- AlLiGeO₄ (space group I4̄, No. 82): PBEsol long-wavelength refractive index (mean over directions) 1.690, birefringence (extraordinary less ordinary index) 0.029
- AlScAs₂ (space group P3m1, No. 156): PBEsol long-wavelength refractive index (mean over directions) 3.148
- CuBa₂O₂I (space group R3̄m, No. 166): PBEsol long-wavelength refractive index (mean over directions) 2.052, birefringence (extraordinary less ordinary index) -0.042
- magnesium germanium nitride (MgGeN₂) (space group R3̄m, No. 166): PBEsol long-wavelength refractive index (mean over directions) 2.495, birefringence (extraordinary less ordinary index) -0.206
- LiGaSe2 (space group I-42d): PBEsol long-wavelength refractive index (mean over directions) 2.447, birefringence (extraordinary less ordinary index) 0.097
- ZnBeS₂ (space group P3m1, No. 156): PBEsol long-wavelength refractive index (mean over directions) 2.388, birefringence (extraordinary less ordinary index) 0.065
- SrMg2Sb2 (space group P-3m1): PBEsol long-wavelength refractive index (mean over directions) 3.201
- lanthanum lutetium oxide (LaLuO₃) (space group P6̄m2, No. 187): PBEsol long-wavelength refractive index (mean over directions) 1.933, birefringence (extraordinary less ordinary index) 0.278
- Al₂YInN₄ (space group I4̄, No. 82): PBEsol long-wavelength refractive index (mean over directions) 2.499, birefringence (extraordinary less ordinary index) -0.060